Computed values

crystal; symmetry; system; functional; result
indium monophosphide (InP); F-43m; P primary knock-on atom (PKA), PKA coordinated by 4 In, 144-atom supercell, 0 K, recoil direction [0.17 -1 0.01], 48° from the direction to a bonded neighbor, impact parameter 1.7 Å with the In atom 4.6 Å ahead; r2SCAN molecular dynamics; farthest excursion of the struck atom (after a recoil of 17.2 eV) 8.33 Å
AlSb; F-43m; recoiling Al atom, bonded to 4 Sb, 144-atom cell at 0 K, kicked about 3° off [110], 38° from pointing at a bonded neighbour, on a line that passes 0.2 Å from the Al atom 4.4 Å ahead; r2SCAN molecular dynamics; "farthest excursion of the struck atom (after a recoil of 6.91 eV) 3.11 Å; farthest excursion of the struck atom (after a recoil of 8.29 eV) 3.44 Å; farthest excursion of the struck atom (after a recoil of 9.95 eV) 5.62 Å; farthest excursion of the struck atom (after a recoil of 10.9 eV) 5.86 Å; farthest excursion of the struck atom (after a recoil of 11.9 eV) 7.13 Å; farthest excursion of the struck atom (after a recoil of 14.3 eV) 6.11 Å"
boron nitride (BN); -; B primary knock-on atom (PKA), hexagonal BN structure, bonded to 3 N, 192-atom cell at 0 K, at r2SCAN+rVV10's lattice, kicked about 3° off [11-20], 33° from pointing at a bonded neighbour, on a line that passes 0.1 Å from the B atom 2.5 Å ahead; r2SCAN molecular dynamics; "farthest excursion of the struck atom (after a recoil of 35.7 eV) 1.90 Å; farthest excursion of the struck atom (after a recoil of 42.8 eV) 1.97 Å; farthest excursion of the struck atom (after a recoil of 51.4 eV) 2.05 Å; farthest excursion of the struck atom (after a recoil of 61.6 eV) 2.12 Å; farthest excursion of the struck atom (after a recoil of 74 eV) 2.20 Å; farthest excursion of the struck atom (after a recoil of 81 eV) 2.25 Å"
WSe2; -; recoiling W atom, 2H polytype, bonded to 6 Se, 150-atom cell at 0 K, at r2SCAN+rVV10's lattice, kicked along [1 -0.71 -0.29 -0.73], 24° from pointing at a bonded neighbour, on a line that passes 1.0 Å from the Se atom 2.3 Å ahead; r2SCAN molecular dynamics; "farthest excursion of the struck atom (after a recoil of 6.91 eV) 0.81 Å; farthest excursion of the struck atom (after a recoil of 11.9 eV) 1.18 Å; farthest excursion of the struck atom (after a recoil of 17.2 eV) 2.63 Å; farthest excursion of the struck atom (after a recoil of 20.6 eV) 3.09 Å; farthest excursion of the struck atom (after a recoil of 24.8 eV) 4.26 Å; farthest excursion of the struck atom (after a recoil of 27.1 eV) 4.27 Å"
disilicon dinitride oxide (Si2N2O); -; Si primary knock-on atom (PKA), sinoite structure with axes ordered c < b < a, struck atom with 3 N and 1 O neighbours, 200-atom supercell at 0 K, kicked along [0.15 0.22 -1], 48° from pointing at a bonded neighbour, on a path that misses the N atom 3.1 Å ahead by 0.8 Å; r2SCAN molecular dynamics; "farthest excursion of the struck atom (after a recoil of 35.7 eV) 1.94 Å; farthest excursion of the struck atom (after a recoil of 42.8 eV) 2.07 Å; farthest excursion of the struck atom (after a recoil of 51.4 eV) 2.24 Å; farthest excursion of the struck atom (after a recoil of 56.3 eV) 2.39 Å; farthest excursion of the struck atom (after a recoil of 61.6 eV) 2.57 Å"